* Sc3Te2Se (P-3m1), [0001] axis strained by -4.5%, remaining dimensions unchanged: MACE-MPA-0 (machine-learned potential) E_strain 14.41 meV atom⁻¹, uniaxial stress σ (positive in tension) -4.453 GPa
* V4CN (C2/m): PBEsol average DOS within approximately ±0.2 eV of the Fermi level 0.543 states/eV per atom, GH 139.5 GPa, modulus of elasticity (Hill average) 351.7 GPa, direction-averaged Drude plasma frequency 4.026 eV, ⟨ρλ⟩ (orientational average) 11.39 10⁻¹⁶ Ω m², isotropic Poisson ratio (VRH) 0.261
* TiMo2N (P4/nmm): PBEsol heat of formation -0.9 eV per atom
* P2Te2S (R-3m): rVV10 lowest optical-branch frequency at the BZ center (negative for an imaginary mode) -72.68 cm-1
* Pb4HgS2Se3 (R3m): AM05 volume per atom 35 Å³ per atom
* LuMgNO (P4/mmm), (110) biaxial strain, ε = +3%: PBEsol (remark: without LO-TO splitting) highest-frequency Γ mode without LO–TO splitting 469 cm-1
* ordered CuGa0.5Al0.5Se2 (I-42m): PBEsol K0 73 GPa
* ordered YSc0.5In0.5N2 (Cmmm), -1% strain applied along the [010] axis: PBEsol lowest optical-branch frequency at the BZ center (negative for an imaginary mode) 82.82 cm-1
* CaAgGa3 (I-4m2): r²SCAN 300 K lattice-scattering resistivity in the basal plane 16.46 μΩ-cm, e-ph resistivity at 300 K (I ∥ c) 14.64 μΩ-cm, electron-phonon interaction constant lambda 0.442, electron MFP at 300 K 9.328 nm
* Sr2AlNbO6 (I4/m): SevenNet-l3i5 (machine-learned potential) (remark: doubtful) lowest optical-branch frequency at the BZ center (negative for an imaginary mode) 20.79 cm-1
* IBr3Cl4 (Pm): r²SCAN+D3(BJ) GH 4.93 GPa, modulus of elasticity (Hill average) 12.72 GPa, maximum zone-centre vibrational frequency of the computational cell 354.8 cm-1, mixing enthalpy with respect to Cm ICl and Cm BrCl 10.42 meV atom⁻¹, isotropic Poisson ratio (VRH) 0.290
* SrRhGe2Si (I4mm): SevenNet-0 (machine-learned potential) GH 17.42 GPa, modulus of elasticity (Hill average) 49.10 GPa, C11 104.0 GPa, C12 70.94 GPa, C13 88.54 GPa, C33 132.2 GPa
* LaAlCO (R-3m): HSE06 theoretical smallest direct gap 0.993 eV
* IrNiSb (P4/nmm): PET-OMat-S (machine-learned potential) (remark: doubtful: the cell is unstable against strain in DFT) C11 199.5 GPa, C12 164.2 GPa, C13 157.2 GPa, C33 236.7 GPa, C44 -32.79 GPa
* Tl2AgBiCl6 (Fm-3m): PET-OMAD-S (machine-learned potential) heat of formation -0.9 eV per atom
* NaLa2InTe4 (P2/m): MACE-MPA-0 (machine-learned potential) (remark: without LO-TO splitting) highest-frequency Γ mode without LO–TO splitting 139 cm-1